First-principles data

Within LAK on r2SCAN geometries, an O atom (bonded to 3 Ga; 2.79 Å from the defect) at an O vacancy holding one H (charge -1; as H on metal; the missing O was bonded to 1 In and 2 Ga; nearest metals Ga at 1.4 Å, Ga at 1.6 Å, In at 2.4 Å, Ga at 2.8 Å and Ga at 3.4 Å) in amorphous In-Ga mixed oxide with a molar In-to-Ga ratio of 1:5 (remark: such values missed their lab check; a learned potential made the glass; metals trap two of the electrons, and in HSE06 such forms are almost never as stable as charge +1) is found to have an oxygen-17 quadrupolar coupling C_Q of 5.34 MHz.
Within HSE06 ΔSCF on r2SCAN+rVV10 geometries, an N atom (bonded to N) of intact adsorbed N2O on clean m-ZrO₂(-111) (adsorbate coverage of 0.75 per nm²) (remark: not checked against measurements; less sure, as electrons probably drifted into a level that the hole pulls down) is found to have a N 1s binding energy shift relative to N bonded to N in gas-phase N₂O of -0.95 eV.
Within r2SCAN on r2SCAN+rVV10 geometries, a surface O atom (bonded to Si, and to Al of the adsorbate; accepting an H bond from O; 0.3 Å below the adsorbate-free surface's top heavy atom) beside the adsorbed product of the step O-H* + AlMe3 → O-AlMe2* + CH4 on SiO₂(10-10) (α-quartz) hydroxylated with 7.6 vicinal silanols per nm² (adsorbate coverage of 0.76 per nm²) (remark: the product may have lower forms) is found to have an initial-state Bader charge of O (no core hole) of -1.62 e and a Bader charge of O with the core hole (hole charge included) of -0.91 e.
Within RPBE on r2SCAN geometries, Li migration by the vacancy mechanism in Ti2AlN (space group P63/mmc) (on Al's site, paired with a vacancy of Al) (remark: the same calculation in r2SCAN missed its lab check; diffusion in real samples may be far faster) is found to have a Q with thermal equilibrium vacancies (relative to bulk Al) of 3.75 eV.
The band of the antisymmetric Si-C stretch of CH3 bonded to Ru and Si (one mode per cell) at the reacting site before the step SiMe3* → SiMe2* + Me* (earlier: SiMe3(NMe2) dissociates at its bond to NMe2) on bare Ru(0001) surface (supercell cross-section 1.0 nm²) was studied in GGA-PBEsol (remark: not checked against measurements), where its out-of-plane IR intensity per cell equals 0.0 km/mol.
the elementary step Co(CO)₃(NO)* → Co(CO)₃* + NO* on CoAl(110) (Al/Co termination) precovered with 3.3 C₂H₅ per nm² (cell cross-section 0.91 nm^2) was studied in harmonic transition-state theory on optB88-vdW//rev-vdW-DF2 (remark: the same calculation in rev-vdW-DF2 missed its lab check on clean surfaces' barriers; the barrier may be too high, as the path starts above the reactants' lowest state; the program warned about an electronic state; may be too fast, as any rise to the separated fragments isn't counted), where its 200 °C forward rate constant, log10(k/s⁻¹) equals 3.4, its 300 °C forward rate constant, log10(k/s⁻¹) equals 5.2, its 400 °C forward rate constant, log10(k/s⁻¹) equals 6.5 and its log₁₀ of the reaction probability per gas-surface collision at 300 °C, without blocking by the layer equals 0.0.
H at an interstitial site in amorphous In-Ga-Zn oxide (In:Ga:Zn = 4:1:1 at. ratio) (S7 (174-atom structural model)) was studied in HSE06 (remark: a learned potential made the glass; the activation energy is too high, to judge by measurements; corrected for the glass's own relaxation), where its activation energy for long-range migration out of the deepest trap site, charge +1 equals 0.92 eV.
the saddle point for O migration into the Pt(111) surface (O overlayer of 10.6 nm⁻² (5/cell), least-bound adatom between its lowest-energy sites at depth ≤ 2.15 Å and at 2.15–4.3 Å, the rest remaining on the surface) was studied in rev-vdW-DF2 (remark: the layer reconstructs the surface, and other reconstructions may be lower; the saddle leads to a state with a displaced host atom), where its largest O-induced displacement of a host atom (all O atoms in the cell combined) equals 1.58 angstrom and its E_strain of the host lattice (whole cell, due to all O atoms) equals 4.45 eV.
Within PBEsol on rescaled r2SCAN geometries, an additional C atom in a-Ta₄N₅ (single cell, highest saddle of the easiest percolating path, neighbours N 1.50, Ta 2.02, Ta 2.06, Ta 2.37 Å, no ZPE) (remark: not checked against measurements; a most stable site has a host atom moved to another place, and a lower one may have been missed; an unconverged hop may be higher; for H in metallic glasses such barriers are mostly above the measured ones; a learned potential made the glass) is found to have a diffusivity activation energy (Ea) of 3.81 eV.
Within harmonic transition-state theory on rev-vdW-DF2, the reaction MoO2F2* → MoOF2* + O* on Mo(110) precovered with 10.7 NH per nm² (1.12 nm² cell) (remark: this method missed its lab check on clean surfaces' barriers; the barrier may be too high, as the path starts above the reactants' lowest state; the saddle has no imaginary mode on a rigid slab; the layer rearranges into a higher form than its reference, and a lower one may exist; the saddle is mainly another motion than the bond's breaking; may be too fast, as any rise to the separated fragments isn't counted) is found to have a log₁₀ of the reaction probability per gas-surface collision at 300 °C, without blocking by the layer of 0.0.
Within HSE06 ΔSCF, an N atom (bonded to 4 Ga at 1.86 to 1.99 Å; 3.1 Å from the defect's centre; 1.4 Å into the GaN from the interface at the Ga face (0001) of GaN) at an N vacancy (charge +3; 3.9 Å into the GaN from the interface at the Ga face (0001) of GaN) in a stack of SiO₂ on polar-face GaN (remark: atoms' shifts narrowly missed their lab check; one small model of the interface; an unsure alignment) is found to have a N 1s BE shift vs. the same atom without the defect of 1.55 eV.
Ca on Hf's site next to S on O's site in monoclinic HfO2 (space group P21/c) (in its lowest form at each charge) was studied in r²SCAN (remark: not checked against measurements), where its relaxation volume in charge state +2 with the Fermi level at the valence band maximum equals 16.1 Å3, its relaxation volume ΔV_rel of the +2 charge state, Fermi energy at the conduction band edge equals 17.9 Å3, its sensitivity of the defect formation energy to biaxial tensile strain in the (001) plane, charge state +2, electron chemical potential at the VBM equals -346 meV/% and its strain coefficient of the formation energy for uniaxial stress along [100], tension positive, charge state q = +2, EF = VBM equals -120 meV/%.
Within transition-state theory on rev-vdW-DF2//r2SCAN+rVV10, the reaction N-Ta(NH2)2(NMe2)2* + NH3 → N-Ta(NH2)3(NMe2)* + HNMe2 (co-reactant's ligand exchange; following N-H* + Ta(NMe2)5 → N-Ta(NMe2)4* + HNMe2 and then N-Ta(NMe2)4* + NH3 → N-Ta(NH2)(NMe2)3* + HNMe2 and then N-Ta(NH2)(NMe2)3* + NH3 → N-Ta(NH2)2(NMe2)2* + HNMe2; the grafted Ta is bonded to one NH of the surface) on NH₂/NH-terminated β-Si₃N₄(0001) (6.0 and 6.0 nm⁻², respectively) (slab area 1.50 nm² per cell) (remark: r2SCAN+rVV10 missed its lab check on barriers) is found to have a log10 of the rate constant (s⁻¹) for reaction from the adsorbed state at 300 °C of 5.0 and a log10 of the rate constant (s⁻¹) for reaction from the adsorbed state at 400 °C of 6.0.
the aqueous cleavage of the Si-N bond of Si(SiH3)3-NHSiH3 (a cluster model of silicon-rich nitride) by acid hydrolysis with H3O⁺ (associative attack at 1 molar etchant, with 3 more water molecules included explicitly) was studied in ωB97M-V/SMD//B3LYP-D4 (remark: this method missed its lab check), where its Gibbs free energy of association of the separated reactants into the reactant complex at 25 °C equals 23.8 kJ mol⁻¹, its Gibbs free energy of the intermediate (adduct) relative to the separated reactants at 25 °C equals 31.0 kJ mol⁻¹ and its relative free energy of the product complex (PC) at 25 °C, with the sum of the isolated reactants set to zero equals -17.4 kJ mol⁻¹.
Ar trapped at a vacancy of N in TaN (space group P-62m) (Ar next to 5 Ta and 4 N, including the vacancy's formation, Ar taken from Ar gas, removed N referred to the pure element) was studied in RPBE on rescaled r2SCAN geometries (remark: not checked against measurements), where its solution energy E_sol excluding zero-point energy equals 14.31 eV and its E_sol incl. r2SCAN ZPE equals 14.36 eV.
A Cl atom (bonded to 3 Ta of the surface; one of 3 alike) of reacted WCl5 (split into ClW (on Ta) and 4 × Cl (on Ta)) on pristine Ta(110) (adsorbate coverage of 0.81 per nm²) was studied in r2SCAN ΔSCF on r2SCAN+rVV10 geometries (remark: not checked against measurements; other products may be lower), where its Cl 2p3/2 binding energy shift relative to Cl bonded to H in gas-phase HCl (work function of the adsorbate-free surface added) equals -2.92 eV, its Cl 2p3/2 BE shift, initial-state part (adsorbate-free surface WF added, reference: Cl bonded to H in gas-phase HCl) equals 1.30 eV and its electronic relaxation part of the work-function-corrected chlorine 2p3/2 XPS shift vs. Cl attached to H in HCl vapour (Φ of the adsorbate-free surface added) equals -4.22 eV.
Within rev-vdW-DF2, the reaction SiH2I2* → SiH2I* + I* on Si-terminated NbSi2(10-12) precovered with 5.2 I per nm² (1.53 nm² cell) (remark: not checked against measurements; the surface itself rearranges; an adsorbed state may be short-lived) is found to have an energy change of the surface reaction, each species adsorbed on its own of -0.78 eV.
Within r2SCAN on r2SCAN+rVV10 geometries, 2H-MoTe₂ (space group P63/mmc) with Ta replacing 2% of the Mo atoms (2.6×10²⁰ cm⁻³) (bulk layered material, ordered neutral dopants, lattice constants fixed at pristine r2SCAN+rVV10 values, SOC neglected) (remark: not checked against measurements) is found to have a calculated energy gap of the pure host crystal of 0.879 eV.
the aqueous cleavage of the Ge-O bond of Ge(OH)3-OSiH3 (a cluster model of SiGe's oxide) by water (1 further explicit water, in pure water, associative path) was studied in DLPNO-CCSD(T)/CBS//B3LYP-D4 plus ωB97M-V/SMD solvation (remark: this method missed its lab check; in ωB97M-V/SMD it lies below a neighboring minimum, so is no barrier from that side), where its first transition-state free energy referenced to the reactants at infinite separation (germanium–oxygen bond formation, 25 °C) equals 36.2 kJ mol⁻¹.
The etch step *Ga + *AsH + HF(g) + H2O(g) → *Ga-F + *AsH-H + H2O(g) (HF splitting its H-F bond over Ga and AsH, with H2O as the proton's relay) on GaAs(110) with one OH on each top Ga and one H on each top As (1.35 nm^2 surface supercell) was studied in ωB97M-V//r2SCAN+rVV10 (remark: not checked against measurements; the surface is metastable, as it has a lower form), where its co-adsorption energy of both molecules before reaction (negative if bound) equals -1.23 eV and its energy of the separated products relative to the separated reactants equals -0.14 eV.
Within ωB97X-D3(BJ), the vapor-phase conversion of Mo(CH₂CHCHCH₂)₂ into MoH₂(CH₂CHCHCH₂)₂ via H₂ oxidative addition is found to have a Hirshfeld charge of Mo in the first reactant of 0.45 e, a H-H bond length (reacting bond, second reactant) of 0.76 angstrom and a Mayer bond order of the reacting H–H bond in the second reactant of 1.00.
Within optB88-vdW on rev-vdW-DF2 geometries, an ordered monolayer of the carboxylic acid C13H10O2 (R-COOH → RCOO* + ½ H2, R = biphenyl-4-yl) on pristine Co(0001) (coverage 3.81 molecules nm⁻², 2 per surface cell) (remark: this kind of calculation missed its lab check; such changes were mostly too negative; noisy by about 0.05 eV) is found to have an overlayer-induced change in work function ΔW of -1.55 eV.
the reaction CH3C(C)CH2* → CH3C(C)CH* + H* on Si-terminated Mo5Si3(110) was studied in harmonic transition-state theory on rev-vdW-DF2 (remark: this method missed its lab check on barriers), where its 200 °C forward rate constant, log10(k/s⁻¹) equals 1.3, its 300 °C forward rate constant, log10(k/s⁻¹) equals 3.6, its 400 °C forward rate constant, log10(k/s⁻¹) equals 5.1 and its log10 of the site-normalized backward rate constant in s⁻¹ at unit coverages, 300 °C equals 3.5.
A B atom occupying an Al lattice site complexed with interstitial N in wurtzite AlN (space group P6₃mc, hexagonal) (charge 0, spin 1/2, about Cs symmetry, nucleus: Al with 4 N at 1.88 to 1.91 Å, 4.21 Å from the atom with the most spin, mean of 2 alike) was studied in HSE06, where its ²⁷Al nuclear quadrupole coupling constant (NQCC) equals 1.70 MHz, its quadrupolar asymmetry parameter ηQ equals 0.45, its net unpaired spin inside the atomic Voronoi polyhedron equals 0.003 electrons and its integrated p spin density inside the atomic PAW sphere equals 0.001 electrons.